| crystal | system | theory | remark | result |
|---|---|---|---|---|
| a-InGaZnO (In:Ga:Zn = 4:1:1) | O atom (bonded to 2 In and 1 Ga; 2.96 Å from the defect) at interstitial H (charge +1; as a hydroxyl; nearest metals Zn at 2.4 Å, Ga at 2.5 Å, In at 2.6 Å, In at 2.8 Å and In at 2.9 Å) | LAK on r²SCAN geometries | such values missed their lab check; a learned potential made the glass | ¹⁷O QCC (C_Q) 5.45 MHz |
| amorphous InGaZnO<sub>4</sub> with 6.9 OH/nm² | band of the N-H stretch of hydrogen-bonded NH bonded to C and Si (one mode per cell) at the reacting site before the step O-H* + O-SiH2(NHtBu)* → (O)2SiH2* + tBuNH2 (earlier: SiH2(NHtBu)2 binds at O-H and loses NHtBu as tBuNH2), supercell cross-section 1.2 nm² | r²SCAN+rVV10 | such values missed their lab check in r2SCAN+rVV10; one small patch, and a learned potential made the glass; rough for a hydrogen-bonded group | band position with Morse anharmonic correction 3138 cm-1 |
| hafnon (HfSiO<sub>4</sub>) | silicon-on-hafnium antisite (SiHf), spin state with total moment 1 μB for defect charge -1 and 0 μB for defect charge -2 | HISS | such barriers missed their lab check, and real ones can be far lower | classical electron capture barrier at charge -1 from the configuration coordinate diagram 0.02 eV; Marcus activation energy for electron capture by the defect in charge state -1 0.01 eV |
| two-step thermal ALD of Ru on Ru(10-11) with a Ru(ethylbenzene)(1,3-CHD) half-cycle followed by the NH<sub>3</sub> half-cycle | doses: 10 Pa for 2 s then 100 Pa for 10 s, with 5 s purges, PhEt: ethylbenzene, chd: 1,3-cyclohexadiene | a mean-field microkinetic model on RPBE//rev-vdW-DF2 (worse than guessing on published processes) | this model missed its lab check; the model has no sink for the precursor's carbon, so any that stays limits growth; no growth of Ru; that may be false, as this functional puts deposition too far uphill | net areal density of Ru atoms added per cycle at 100 °C 0.00 atoms/nm²; net areal density of Ru atoms added per cycle at 200 °C 0.00 atoms/nm²; net areal density of Ru atoms added per cycle at 300 °C 0.0095 atoms/nm²; net areal density of Ru atoms added per cycle at 400 °C 0.018 atoms/nm² |
| gaseous Ga(hfac) | name: (hexafluoroacetylacetonato)gallium | G0W0@ωB97X-D3(BJ)//ωB97X-D3(BJ) | not checked against measurements | IE of occupied level 2, numbered from the top with degenerate levels merged 10.2 eV; IE of occupied level 3, numbered from the top with degenerate levels merged 11.2 eV; IE of occupied level 4, numbered from the top with degenerate levels merged 12.9 eV; IE of occupied level 5, numbered from the top with degenerate levels merged 14.1 eV; IE of occupied level 6, numbered from the top with degenerate levels merged 15.1 eV; IE of occupied level 7, numbered from the top with degenerate levels merged 15.4 eV |
| corundum (Al<sub>2</sub>O<sub>3</sub>) | nickel in an interstitial position (Ni<sub>i</sub>), charge +1, spin 1/2, about Ci symmetry, nucleus: Al with 6 O at 1.83 to 1.99 Å, 3.7 Å from the atom with the most spin, mean of 2 alike | HSE06 | - | ²⁷Al quadrupolar coupling constant -3.84 MHz; asymmetry parameter of the electric-field-gradient (EFG) tensor 0.55; Voronoi atomic spin population ρ 0.000 electrons |
| LaAlO<sub>3</sub> in non-crystalline form | one Kr atom, guest in the most stable position of one cell, its centre 1.92 Å from the nearest atom of the empty glass, nearest guest–host pair Kr–O at 2.87 Å | rev-vdW-DF2 on r²SCAN+rVV10 geometries | not checked against measurements; a learned potential made the glass; bonds of the glass change | energy of solution from the gas phase (negative if energetically favourable) 1.18 eV |
| c-In<sub>2</sub>O<sub>3</sub> | tellurium incorporated on the oxygen sublattice (TeO), spin state with total moment 1 μB for defect charge +1 and 0 μB for defect charge 0 | HISS + one-dimensional multiphonon theory with HSE06 coupling | one charge is never the lowest (negative U); other routes probably dominate; depends on where the coupling is taken; such values missed their lab check badly, and real capture can be far faster | electron capture cross-section σ<sub>n</sub> at 300 K via direct multiphonon emission, defect charge q = +1 before capture 4.9e-15 cm² |
| regular O atom near the interface of amorphous Al<sub>2</sub>O<sub>3</sub> on SnO(001) | 1.5 Å into the amorphous Al2O3 from interface 2, total charge +1, reaction: O-H → H on another O, sought towards the channel's middle | r²SCAN+rVV10 + harmonic transition-state theory | one path at one site in one model; only H's modes are counted; no tunnelling; not checked against measurements | H/D KIE for the forward step at 125 °C 3.2; H/D KIE for the forward step at 400 °C 2.2; k<sub>H</sub>/k<sub>D</sub> for the reverse reaction at 125 °C 3.0; k<sub>H</sub>/k<sub>D</sub> for the reverse reaction at 400 °C 2.1 |
| solution-phase oxidation of the Ge-Ge linkage of GeH<sub>2</sub>(GeH<sub>3</sub>)-GeH<sub>3</sub> (a molecular cluster representing germanium) by H<sub>2</sub>O<sub>2</sub> together with F⁻ in water | microsolvated by 3 additional waters, 1 M etchant with its components preassociated, oxidation in a single step | ωB97M-V/SMD//B3LYP-D4 | this method missed its lab check; ωB97M-V's barriers for Ge and SiGe are far above those from measured etch rates | gas-phase ΔE<sub>el</sub> part of the activation Gibbs energy at 25 °C 65.5 kJ mol⁻¹; continuum solvation term of the activation Gibbs energy ΔG‡ at 25 °C 56.0 kJ mol⁻¹; ΔH‡_thermal (25 °C, excl. ZPE) 1.3 kJ mol⁻¹ |
| amorphous SiO<sub>2</sub> with 4.1 OH/nm² | band of the skeletal bend at CH bonded to two C and Hf (mixed with the skeletal bend at Hf bonded to five C and three O; bend of CH bonded to two C and Hf; 2 modes per cell) at the reacting site after the step O-H* + (O)2Hf(C5H5)(NMe2)* → (O)3Hf(C5H5)* + HNMe2 (earlier: HfCp(NMe2)3 binds at O-H and loses NMe2 as HNMe2, then the grafted group loses NMe2 as HNMe2 to another O-H), supercell cross-section 1.5 nm² | rev-vdW-DF2 | such values missed their lab check in r2SCAN+rVV10; one small patch, and a learned potential made the glass; the product may have lower forms | intensity-weighted band center in the harmonic approximation 835 cm-1 |
| polar orthorhombic (Pca21) HfO2 with La on 12.5% of the cation sites and compensating vacancies on 3.12% of the O sites, with the dopants filling adjacent cation planes in turn, normal to the polar phase's a axis | stress-free, Hf28La4O62 cell, single domain, axis 1 the long one and 3 along the polarization as counted from fluorite | r2SCAN | not checked against measurements | piezoelectric strain coefficient d<sub>33</sub> -0.8 pm/V; piezoelectric strain coefficient d<sub>31</sub> -1.7 pm/V; piezoelectric strain coefficient d<sub>32</sub> -1.2 pm/V; piezoelectric strain coefficient d<sub>15</sub> -0.4 pm/V; piezoelectric strain coefficient d<sub>24</sub> 10.4 pm/V; thin-film piezoelectric coefficient d33,f along c, substrate-clamped -1.70 pm/V |
| Mn atom dissolved interstitially in amorphous Si<sub>2</sub>N<sub>2</sub>O | charge q = +1, average of all cells | PBEsol on r²SCAN geometries | not checked against measurements; a learned potential made the glass; the guest binds to a flaw of the glass in some cells; may be too low, as a lower state was found; a lower path may be missing | barrier to diffuse 10 Å from its lowest-energy site 1.84 eV |
| trigonal YOF | lead incorporated on the yttrium sublattice (PbY) | HSE06 | a further charge may be stable; this method missed its lab check | highest stable charge state 1 e; lower end of the stable charge-state range -1 e |
| amorphous indium gallium oxide with an atomic In:Ga ratio of 1:1 | O atom (bonded to 1 In and 2 Ga; 2.68 Å from the defect) at interstitial H (charge -1; as H on metal; nearest metals Ga at 1.5 Å, Ga at 2.6 Å, Ga at 2.9 Å, In at 2.9 Å and Ga at 3.0 Å) | r2SCAN | such values missed their lab check; a learned potential made the glass; usually not the lowest form at this charge; includes a lasting rearrangement of the glass | ¹⁷O QCC (C_Q) 4.17 MHz; EFG tensor asymmetry 0.43 |
| amorphous In-Zn oxide (In:Zn = 5:1) | O atom (bonded to 3 In and 1 Zn at 2.07 to 2.20 Å), defect-free, quenched sample 3 | r2SCAN | such values missed their lab check; a learned potential made the glass | ¹⁷O QCC (C_Q) 2.62 MHz; EFG tensor asymmetry 0.46 |
| rutile SnO<sub>2</sub>(110) fluorinated to a coverage of 9.3 F atoms/nm² | reaction Sn* + 4 F* + 4 SiH4(g) → Sn vacancy + SnH4(g) + 4 SiH3F(g) at a top Sn atom (originally bonded to 5 O and 1 F), 1.29 nm^2 surface supercell | ωB97M-V//r²SCAN+rVV10 | r2SCAN+rVV10 missed its lab check on which materials etch; sensitive to the slab's thickness; the last uptake includes an O atom's return to its site | overall reaction energy per removed atom 2.66 eV |
| the reaction CH3C(O)CHCCH2* → CH3CCHCCH2* + O* on Al/Cu-terminated η2-CuAl(001) (axes b < c < a) | - | optB88-vdW//rev-vdW-DF2 | not checked against measurements | reaction energy for separately adsorbed reactants and products -0.52 eV |
| gas-phase oxidative addition TaHCp2 + N2H4 → TaH(NH2)2Cp2 | - | PW6B95-D3(BJ)//ωB97X-D3(BJ) | the same calculation in ωB97M-V missed its lab check on transition metals' reaction enthalpies; strong spin-orbit coupling is left out | ΔH of reaction at 298 K -262.3 kJ mol⁻¹ |
| GaAs (F-43m) with 6.25% of the As atoms replaced by Sn (1.4×10²¹ cm⁻³) | neutral dopants on a regular lattice, r2SCAN cell of the dopant-free crystal | r2SCAN | the same calculation in HSE06 missed its lab check | change in m<sub>opt</sub> with SOC relative to without SOC (undoped host, RBA, matched hole density) 17 % |
| reaction Ru(EtCp)2* → Ru(EtCp)* + (EtCp)* on Al-terminated RuAl(100) precovered with 14.9 Al per nm² | cell cross-section 1.61 nm^2 | harmonic transition-state theory on r²SCAN+rVV10//rev-vdW-DF2 | the same calculation in rev-vdW-DF2 missed its lab check on clean surfaces' barriers; the barrier may be too high, as the path starts above the reactants' lowest state; the layer is metastable; the path may rise further; only an estimate, as no saddle converged; may be too fast, as any rise to the separated fragments isn't counted | log10 of the rate constant of the forward reaction in s⁻¹ at 200 °C -13.5; log10 of the rate constant of the forward reaction in s⁻¹ at 300 °C -8.8; log10 of the rate constant of the forward reaction in s⁻¹ at 400 °C -5.5; log10 of the reactive sticking probability at 300 °C -18.2 |
| bare tetragonal SrTiO3(001), TiO2-ended | ordered monolayer of the sulfonic acid C18H38O3S (R-SO3H → RSO3* + H*, R = octadecyl, H* on a surface anion), 2.2 molecules per square nanometre, with 2 in the computational cell | r²SCAN+rVV10 on rev-vdW-DF2 geometries | not checked against measurements | grafting energy per molecule from the vapour onto the ungrafted surface (favourable when negative) -4.26 eV |
| loss of one H atom from adsorbed CH<sub>3</sub>CH<sub>2</sub>OH to the Ir(111) surface, leaving CH<sub>2</sub>CH<sub>2</sub>OH* and H*, at a CO precoverage of 7.8 per nm² | cell cross-section 1.03 nm^2 | harmonic transition-state theory on RPBE//rev-vdW-DF2 | the layer rearranges into a higher form than its reference, and a lower one may exist; the barrier may be too high, as the path starts above the reactants' lowest state; the reactant is unbound in this method, so this means little | log10 of the rate constant of the forward reaction in s⁻¹ at 200 °C -5.2; log10 of the rate constant of the forward reaction in s⁻¹ at 300 °C -2.2; log10 of the rate constant of the forward reaction in s⁻¹ at 400 °C -0.1 |
| sigma-9 (221)[1-10] symmetric tilt grain boundary in bcc Mo containing Ar | 0.89 nm² per solute atom | PBEsol | the same calculation in r2SCAN missed its lab check | solute binding energy at the most stable site relative to a substitutional site in bulk Mo, negative if bound -2.26 eV |